Computed values

With DFT (r2SCAN), we obtain for lithium iridium oxide (Li$_{4}$IrO$_{4}$) (Cm, no. 8) a formation energy of -1.52 eV per atom.
Calculations on magnesium zinc nitride (Mg$_{2}$ZnN$_{2}$) (R$\bar{3}$m, no. 166) with DFT (r2SCAN) yield a formation energy of -0.66 eV per atom.
With r2SCAN+U, we obtain for Ba14Mn14WO31 (F23) (remark: the magnetic order is undecided) a largest atomic moment of 4.02 μB, a magnetisation of 0.10 T and a lead of parallel spins over the best other order of -78 meV per magnetic atom.
Experimentally, CsF (Fm-3m) has a formation enthalpy of -553.5 kJ/mol, or -2.868 eV/atom (cubic, 298 K). Calculations on B1 CsF with r2SCAN+rVV10 yield a formation energy of -2.92 eV per atom.
Calculations on BaPdTeO5 (Imma) with r2SCAN+rVV10 yield a calculated band gap of 0.54 eV.
With r2SCAN+U, we obtain for CoF$_{6}$Sb (P2, no. 3) a density of 5.18 g/cm³ and an energy above competing phases of 152 meV/atom.
With DFT (r2SCAN), we obtain for niobium manganese silicide (Nb$_{2}$MnSi$_{2}$) (P4/mbm, no. 127) a volume of 15.0 Å³ per atom.
In the lab, Fe2VO4 (spinel, Fd-3m) shows a saturation moment per atom of 0.103 μB (4.2 K). Calculations on iron vanadium oxide (Fe$_{2}$VO$_{4}$) (Imm2, no. 44) with DFT (r2SCAN) yield a magnetic moment of 0.29 μB per atom.
With DD-r2SCANH, we obtain for titanite-type AlCaFO$_{4}$Si an excess of the least direct gap over the band gap by DD-r2SCANH of 0.00 eV.
With r2SCAN+DMFT on the frontier bands at 600 K, we obtain for thulium chromium oxide (TmCrO$_{4}$) (I4$_{1}$/amd, no. 141) (bands: r2scan, kelvin: 600) (remark: 4f moments left out) an instantaneous local moment along one axis by DMFT on the frontier bands of 1 μB.
With DFT (r2SCAN), we obtain for LuMgPd intermetallic (P$\bar{6}$2m, no. 189) a magnetic moment of 0.00 μB per atom.
With r2SCAN+U, we obtain for magnesium iron chromium oxide (Mg$_{2}$Fe$_{3}$CrO$_{8}$) (R$\bar{3}$m, no. 166) a volume of 10.7 Å³ per atom.
With DFT-PBE, we obtain for hafnium tantalum boride (HfTa$_{2}$B$_{4}$) (Immm, no. 71) a volume of 10.7 Å³ per atom.
Calculations on cesium tin sulfide (Cs$_{2}$Sn$_{2}$S$_{5}$) (C2, no. 5) with hybrid DFT (HSE06) yield a calculated least direct gap of 2.93 eV.
Calculations on CoRh2Zn (Fm-3m) with DFT (r2SCAN) yield a largest atomic moment of 2.44 μB, a magnetisation of 0.85 T, a size of the spin polarisation at Fermi level of 81 % and a lead of parallel spins over the best other order of 80.1 meV per magnetic atom.
Calculations on Cr2S3 (Fddd) with DFT (r2SCAN) yield a magnetic moment of 0.00 μB per atom.